the aqueous cleavage of the Si-O bond of Si(OH)3-OAs(OH)2 (a cluster model of arsenic-doped oxide) by H2F3⁻, 3 further explicit waters, etchant at 1 mol/L, associative path / B3LYP-D4/C-PCM (remark: this method missed its lab check) / increase in Gibbs energy at 25 °C across the pair of points setting the barrier in ωB97M-V: 51.3 kJ/mol
aqueous cleavage of the Si-O bond of Si(CH3)2-O in the ring Si(CH3)2O(SiH2O) (a cluster model of a low-k organosilicate) by HF with H3O⁺, associative route in 1 M pre-associated etchant with 3 extra explicit solvent waters / B3LYP-D4/C-PCM (remark: this method missed its lab check) / increase in Gibbs energy at 25 °C across the pair of points setting the barrier in ωB97M-V: 35.9 kJ/mol
aqueous-phase attack of the OH⁻ ion that cleaves the Si–N bond of SiF$_3$-N(SiH$_3$)$_2$ (a cluster representing silicon nitride), no extra explicit waters, [etchant] = 1 mol/L, by an associative mechanism / B3LYP-D4/C-PCM (remark: this method missed its lab check; with so few waters the barrier may be far off; ωB97M-V's Si-N barriers are far below those from measured etch rates) / increase in Gibbs energy at 25 °C across the pair of points setting the barrier in ωB97M-V: 99.5 kJ/mol
MoO$_2$(OH)-OMoO$_2$OH + 2 HF reaction (aqueous, Mo-O cleavage, MoO$_3$ cluster model), extra explicit H2O: 3, etchant: 1 mol/L, preassociated, pathway: metal binds incoming ligand first / B3LYP-D4/C-PCM (remark: this method missed its lab check; a lower path may exist; the metal has fewer neighbors than in many solids, so may react far more easily than its film; the metal may hold too few waters; ωB97M-V's barriers on metals are below measured ones; forms with a further bridge, which can be much lower, were left out) / increase in Gibbs energy at 25 °C across the pair of points setting the barrier in ωB97M-V: 51.1 kJ/mol
hydrolytic cleavage of the indium–phosphorus bond of the InP model compound In(OH)$_2$(H$_2$O)-PH$_2$ by H2O in an aqueous medium, etchant at 1 mol/L, no additional explicit waters, hydrolysis path / B3LYP-D4/C-PCM (remark: this method missed its lab check; the metal has fewer neighbors than in many solids, so may react far more easily than its film; the metal may hold too few waters; ωB97M-V's barriers on metals are below measured ones) / increase in Gibbs energy at 25 °C across the pair of points setting the barrier in ωB97M-V: 97.0 kJ/mol
Ge-H oxidation of Ge(GeH$_3$)(OH)$_2$-H (Ge cluster model) by H$_2$O$_2$(aq), 3 extra explicit H2O, [etchant] = 1 M, multistep oxidation pathway / B3LYP-D4/C-PCM (remark: this method missed its lab check; ωB97M-V's barriers for Ge and SiGe are far above those from measured etch rates) / increase in Gibbs energy at 25 °C across the pair of points setting the barrier in ωB97M-V: 127.6 kJ/mol
Si(OSiH$_3$)(OH)$_2$-OH + 2 HF reaction (aqueous, Si-O cleavage, SiO$_2$ cluster model), associative route in 1 M pre-associated etchant with 3 extra explicit solvent waters / B3LYP-D4/C-PCM (remark: this method missed its lab check) / increase in Gibbs energy at 25 °C across the pair of points setting the barrier in ωB97M-V: 62.1 kJ/mol
aqueous H2O attack on the Si-O bond of the Si(C$_2$H$_5$)(CH$_3$)$_2$-OSiH$_3$ cluster (silylated oxide or low-k film model), microsolvated by 3 additional waters, in pure water, direct adduct-free channel / B3LYP-D4/C-PCM (remark: this method missed its lab check) / increase in Gibbs energy at 25 °C across the pair of points setting the barrier in ωB97M-V: 142.0 kJ/mol
Si–N bond cleavage by H$_3$PO$_4$ together with H$_3$O⁺ in the silicon nitride cluster model Si(OH)$_3$-N(SiH$_3$)$_2$ in aqueous solution, associative route in 1 M pre-associated etchant with 3 extra explicit solvent waters / B3LYP-D4/C-PCM (remark: this method missed its lab check; ωB97M-V's Si-N barriers are far below those from measured etch rates) / increase in Gibbs energy at 25 °C across the pair of points setting the barrier in ωB97M-V: 52.4 kJ/mol
hydrolytic cleavage of the tantalum–oxygen bond of the Ta$_2$O$_5$ model compound TaO(OH)$_2$-OTaO(OH)$_2$ by H2O in an aqueous medium, hydrolysis pathway, in pure water, 2 extra water molecules treated explicitly / B3LYP-D4/C-PCM (remark: this method missed its lab check; rough, as its top isn't a saddle; the metal has fewer neighbors than in many solids, so may react far more easily than its film; the metal may hold too few waters; ωB97M-V's barriers on metals are below measured ones; forms with a further bridge, which can be much lower, were left out) / increase in Gibbs energy at 25 °C across the pair of points setting the barrier in ωB97M-V: 42.3 kJ/mol
H$_3$O⁺-assisted hydrolysis of Si(OSiH$_3$)(OH)$_2$–OSiH$_3$ (a cluster mimicking SiO$_2$) at the Si–O bond in water, 6 additional explicit water molecules, 1 M etchant, associative mechanism / B3LYP-D4/C-PCM (remark: this method missed its lab check; probably too high, as the hydronium must stay beside the bond) / increase in Gibbs energy at 25 °C across the pair of points setting the barrier in ωB97M-V: 88.3 kJ/mol
aqueous reaction between the HF$_2$⁻ anion and SiF$_3$-C(SiH$_3$)$_3$ (a cluster analogue of SiC or SiCO) that breaks the Si–C linkage, 3 additional explicit water molecules, 1 M etchant, associative mechanism / B3LYP-D4/C-PCM (remark: this method missed its lab check; rough, as its top isn't a saddle) / increase in Gibbs energy at 25 °C across the pair of points setting the barrier in ωB97M-V: 102.2 kJ/mol
the aqueous cleavage of the Si-H bond of SiH(GeH3)2-H (a cluster model of SiGe) by OH⁻ with N(CH3)4⁺, 3 further explicit waters, etchant at 1 mol/L, its parts already together, associative path / B3LYP-D4/C-PCM (remark: this method missed its lab check; rough, as its top isn't a saddle) / increase in Gibbs energy at 25 °C across the pair of points setting the barrier in ωB97M-V: 88.9 kJ/mol
the aqueous cleavage of the Si-Br bond of Si(SiH3)3-Br (a cluster model of silicon after a halogen's etch) by H3PO4, 3 further explicit waters, etchant at 1 mol/L, associative path / B3LYP-D4/C-PCM (remark: this method missed its lab check) / increase in Gibbs energy at 25 °C across the pair of points setting the barrier in ωB97M-V: 31.5 kJ/mol
wet chemical oxidation of the Si-Ge bond in SiGe (cluster model Si(GeH$_3$)(OH)$_2$-GeH$_3$) by HO$_2$⁻ in water, 6 extra explicit H2O, [etchant] = 1 M, multistep oxidation pathway / B3LYP-D4/C-PCM (remark: this method missed its lab check; ωB97M-V's barriers for Ge and SiGe are far above those from measured etch rates) / increase in Gibbs energy at 25 °C across the pair of points setting the barrier in ωB97M-V: 49.4 kJ/mol
aqueous-phase Si–N bond breaking by HF in silicon nitride modeled by the SiF$_3$-N(SiH$_3$)$_2$ cluster, 2 additional explicit water molecules, 1 M etchant, associative mechanism / B3LYP-D4/C-PCM (remark: this method missed its lab check; ωB97M-V's Si-N barriers are far below those from measured etch rates) / increase in Gibbs energy at 25 °C across the pair of points setting the barrier in ωB97M-V: 40.3 kJ/mol
F⁻-induced Si–O bond scission of Si(OH)F$_2$-OH in water, 3 additional explicit water molecules, 1 M etchant, associative mechanism / B3LYP-D4/C-PCM (remark: this method missed its lab check) / increase in Gibbs energy at 25 °C across the pair of points setting the barrier in ωB97M-V: 73.1 kJ/mol
reaction of Si(OH)$_3$-OH with H$_3$PO$_4$ in water that breaks the Si-O bond, 6 additional explicit water molecules, 1 M etchant, associative mechanism / B3LYP-D4/C-PCM (remark: this method missed its lab check) / increase in Gibbs energy at 25 °C across the pair of points setting the barrier in ωB97M-V: 54.2 kJ/mol
hydrolytic cleavage of the germanium–silicon bond of the SiGe model compound Ge(OH)F$_2$-SiH$_3$ by H2O in an aqueous medium, 3 additional explicit water molecules, pure water, associative mechanism / B3LYP-D4/C-PCM (remark: this method missed its lab check; ωB97M-V's barriers for Ge and SiGe are far above those from measured etch rates) / increase in Gibbs energy at 25 °C across the pair of points setting the barrier in ωB97M-V: 201.7 kJ/mol
the aqueous cleavage of the Si-Si bond of SiHF2-SiH3 (a cluster model of silicon) by water (helped by H3PO4), 3 further explicit waters, etchant at 1 mol/L, associative path / B3LYP-D4/C-PCM (remark: this method missed its lab check) / increase in Gibbs energy at 25 °C across the pair of points setting the barrier in ωB97M-V: 113.7 kJ/mol
NH$_3$-aided aqueous reaction of water with the SiGe model cluster GeH$_3$-SiH$_3$ that breaks the Ge–Si bond, 3 more waters included explicitly, 1 mol dm⁻³ etchant, proceeds directly with no adduct / B3LYP-D4/C-PCM (remark: this method missed its lab check; rough, as its top isn't a saddle; ωB97M-V's barriers for Ge and SiGe are far above those from measured etch rates) / increase in Gibbs energy at 25 °C across the pair of points setting the barrier in ωB97M-V: 162.2 kJ/mol
cleavage of Si-O in Si(CH$_2$OH)(OH)$_2$-OSiH$_3$ by F⁻ in water, Si(CH$_2$OH)(OH)$_2$-OSiH$_3$ being a cluster model of either a low-k film or a silane monolayer, 3 additional explicit water molecules, 1 M etchant, associative mechanism / B3LYP-D4/C-PCM (remark: this method missed its lab check) / increase in Gibbs energy at 25 °C across the pair of points setting the barrier in ωB97M-V: 67.7 kJ/mol
the aqueous cleavage of the Ti-O bond of Ti(OH)3-OTi(OH)3 (a cluster model of TiO2) by H3PO4, 1 further explicit water, etchant at 1 mol/L, a path on which the metal first binds the new group / B3LYP-D4/C-PCM (remark: this method missed its lab check; rough, as its top isn't a saddle; B3LYP-D4 and ωB97M-V disagree, so the saddle may be misplaced; the metal has fewer neighbors than in many solids, so may react far more easily than its film; the metal may hold too few waters; ωB97M-V's barriers on metals are below measured ones; forms with a further bridge, which can be much lower, were left out) / increase in Gibbs energy at 25 °C across the pair of points setting the barrier in ωB97M-V: 11.9 kJ/mol
Si–O bond-breaking reaction of HF with the gallium silicate cluster SiF$_3$-OGa(OH)$_2$(H$_2$O) in water, 3 additional explicit water molecules, 1 M etchant, associative mechanism / B3LYP-D4/C-PCM (remark: this method missed its lab check; the metal has fewer neighbors than in many solids, so may react far more easily than its film; the metal may hold too few waters; forms with a further bridge, which can be much lower, were left out) / increase in Gibbs energy at 25 °C across the pair of points setting the barrier in ωB97M-V: 27.1 kJ/mol
hydrolytic cleavage of the cadmium–sulfur bond of the CdS model compound Cd(OH)(H$_2$O)$_2$-SH by H2O in an aqueous medium, hydrolysis pathway, in pure water, 3 extra water molecules treated explicitly / B3LYP-D4/C-PCM (remark: this method missed its lab check; the metal has fewer neighbors than in many solids, so may react far more easily than its film; the metal may hold too few waters; ωB97M-V's barriers on metals are below measured ones) / increase in Gibbs energy at 25 °C across the pair of points setting the barrier in ωB97M-V: 72.2 kJ/mol
aqueous oxidation of the SiH(OH)-Si back bond at an edge site of an H-capped Si10 cluster modelling silicon (100), by peracetic acid with HF, extra explicit H2O: 3, etchant: 1 M and preassociated, oxidation: multistep / B3LYP-D4/C-PCM (remark: this method missed its lab check) / increase in Gibbs energy at 25 °C across the pair of points setting the barrier in ωB97M-V: 69.9 kJ/mol
aqueous cleavage of the Sn-O bond of Sn(OH)3-OIn(OH)2(H2O) (a cluster model of an oxide of In, Ga, Zn or Sn, such as IGZO or ITO) by oxalic acid, extra explicit waters: 3, etchant: 1 M, path: new group binds to the metal first / B3LYP-D4/C-PCM (remark: this method missed its lab check; the metal has fewer neighbors than in many solids, so may react far more easily than its film; the metal may hold too few waters; ωB97M-V's barriers on metals are below measured ones; forms with a further bridge, which can be much lower, were left out) / increase in Gibbs energy at 25 °C across the pair of points setting the barrier in ωB97M-V: 74.8 kJ/mol
the aqueous cleavage of the Si-N bond of SiF3-NHSi(CH3)3 (a cluster model of SiCN) by water (helped by H3PO4), 3 further explicit waters, etchant at 1 mol/L, associative path / B3LYP-D4/C-PCM (remark: this method missed its lab check; ωB97M-V's Si-N barriers are far below those from measured etch rates) / increase in Gibbs energy at 25 °C across the pair of points setting the barrier in ωB97M-V: 56.0 kJ/mol
the aqueous cleavage of the Si-C bond of SiF3-CH2F (a cluster model of a low-k film, as made or after a plasma) by HF2⁻, 3 further explicit waters, etchant at 1 mol/L, associative path / B3LYP-D4/C-PCM (remark: this method missed its lab check) / increase in Gibbs energy at 25 °C across the pair of points setting the barrier in ωB97M-V: 111.9 kJ/mol